B2GP-PLYP-D3(BJ)//ωB97X-D3(BJ) run on the gas-phase dissociative electron attachment e⁻ + HNsBu2 → CH3CH2CH(CH3)NHC(CH3)CH2CH3 + H⁻, parent molecule: di-sec-butylamine (remark: not checked against measurements) finished: thermochemical threshold energy at 0 K = 3.21 eV
ωB97M-V//ωB97X-D3(BJ) run on dissociative electron ionisation of an isolated WF2Cl molecule giving neutral WF2, Cl⁺ and 2 outgoing electrons (remark: not checked against measurements; a ground state's spin is unsure) finished: thermochemical threshold energy at 0 K = 16.80 eV
ωB97M-V//ωB97X-D3(BJ) run on polar dissociation of an isolated BF(OH)2 molecule to B(OH)2⁺ and F⁻ by electron impact (remark: not checked against measurements) finished: thermochemical threshold energy at 0 K = 10.56 eV
r2SCAN-D4//ωB97X-D3(BJ) run on dissociative electron ionisation of an isolated TeO2Br2 molecule giving neutral TeO2Br, Br⁺ and 2 outgoing electrons (remark: not checked against measurements) finished: thermochemical threshold energy at 0 K = 13.46 eV
B2GP-PLYP-D3(BJ)//ωB97X-D3(BJ) run on the gas-phase ion-pair formation e⁻ + GeMe → Ge⁺ + CH3⁻ + e⁻ (remark: not checked against measurements) finished: thermochemical threshold energy at 0 K = 10.33 eV
ωB97M-V//ωB97X-D3(BJ) run on gas-phase DEA reaction InF(NH2) + e⁻ → In(NH2) + F⁻ (remark: not checked against measurements) finished: thermochemical threshold energy at 0 K = -0.21 eV
CCSD(T)//ωB97X-D3(BJ) run on gas-phase dissociative electron attachment e⁻ + AlMe2Cl → AlMe2⁻ + Cl (remark: not checked against measurements) finished: thermochemical threshold energy at 0 K = 4.29 eV
PBE0-D3(BJ)//ωB97X-D3(BJ) run on gas-phase ion-pair formation e⁻ + GaMe2(NHtBu) → GaMe2⁻ + NHtBu⁺ (rearranged) + e⁻ (remark: not checked against measurements) finished: thermochemical threshold energy at 0 K = 7.60 eV
B2GP-PLYP-D3(BJ)//ωB97X-D3(BJ) run on the gas-phase ion-pair formation e⁻ + NbF5(CO) → NbF4(CO)⁺ + F⁻ + e⁻ (remark: not checked against measurements) finished: thermochemical threshold energy at 0 K = 9.69 eV
r2SCAN-D4//ωB97X-D3(BJ) run on the gas-phase dissociative ionization e⁻ + SbH2(SH) → SbH(SH)⁺ + H + 2 e⁻ (remark: not checked against measurements) finished: thermochemical threshold energy at 0 K = 10.43 eV
B2GP-PLYP-D3(BJ)//ωB97X-D3(BJ) run on dissociative ionization of gaseous Mo(C4H6)(CO)2 by electron impact to give Mo(C4H6)(CO) + CO⁺ + 2 e⁻, ligand: butadiene (remark: not checked against measurements) finished: thermochemical threshold energy at 0 K = 16.07 eV
B2GP-PLYP-D3(BJ)//ωB97X-D3(BJ) run on gas-phase ion-pair formation e⁻ + Si(allyl)H3 → Si(allyl)H2⁺ + H⁻ + e⁻ (remark: not checked against measurements) finished: thermochemical threshold energy at 0 K = 9.81 eV
PBE0-D3(BJ)//ωB97X-D3(BJ) run on the gas-phase dissociative electron attachment e⁻ + AlMeEt → AlMe + C2H5⁻ (remark: not checked against measurements) finished: thermochemical threshold energy at 0 K = 2.10 eV
PBE0-D3(BJ)//ωB97X-D3(BJ) run on gas-phase DEA reaction MnI2 + e⁻ → MnI + I⁻ (remark: not checked against measurements) finished: thermochemical threshold energy at 0 K = 0.28 eV
CCSD(T)//ωB97X-D3(BJ) run on gas-phase DEA reaction HNO3 + e⁻ → NO3 + H⁻, parent molecule: nitric acid (remark: not checked against measurements) finished: thermochemical threshold energy at 0 K = 3.68 eV
ωB97M-V//ωB97X-D3(BJ) run on gas-phase DEA reaction AlHCl + e⁻ → AlCl + H⁻ (remark: not checked against measurements) finished: thermochemical threshold energy at 0 K = 0.58 eV
CCSD(T)//ωB97X-D3(BJ) run on gas-phase DEA reaction Si2Cl6 + e⁻ → Si(SiCl3)Cl2 + Cl⁻ (remark: not checked against measurements) finished: thermochemical threshold energy at 0 K = 1.08 eV
CCSD(T)//ωB97X-D3(BJ) run on the gas-phase dissociative ionization e⁻ + Se(OH)(OMe) → Se(OH)⁺ + OCH3 + 2 e⁻ (remark: not checked against measurements) finished: thermochemical threshold energy at 0 K = 11.64 eV
r2SCAN-D4//ωB97X-D3(BJ) run on gas-phase DEA reaction HfI2 + e⁻ → HfI + I⁻ (remark: not checked against measurements) finished: thermochemical threshold energy at 0 K = 0.96 eV
B2GP-PLYP-D3(BJ)//ωB97X-D3(BJ) run on the gas-phase dissociative ionization e⁻ + RuS → Ru + S⁺ + 2 e⁻ (remark: not checked against measurements; an atom's spin-orbit lowering may be too small) finished: thermochemical threshold energy at 0 K = 14.34 eV
B2GP-PLYP-D3(BJ)//ωB97X-D3(BJ) run on the gas-phase dissociative ionization e⁻ + LiF → Li + F⁺ + 2 e⁻ (remark: not checked against measurements) finished: thermochemical threshold energy at 0 K = 23.19 eV
B2GP-PLYP-D3(BJ)//ωB97X-D3(BJ) run on gas-phase dissociative ionization e⁻ + Ni(CO)3(NCMe) → Ni(CO)3⁺ + MeCN + 2 e⁻, NCMe: acetonitrile (remark: not checked against measurements; the double hybrid and the other functionals disagree) finished: thermochemical threshold energy at 0 K = 10.71 eV
ωB97M-V//ωB97X-D3(BJ) run on gas-phase dissociative ionization e⁻ + Mo(NtBu)2(NMe2) → Mo(NtBu)2⁺ + NMe2 + 2 e⁻ (remark: not checked against measurements) finished: thermochemical threshold energy at 0 K = 9.87 eV
PBE0-D3(BJ)//ωB97X-D3(BJ) run on dissociative electron ionisation of an isolated InOF molecule giving neutral InF, O⁺ and 2 outgoing electrons (remark: not checked against measurements) finished: thermochemical threshold energy at 0 K = 15.72 eV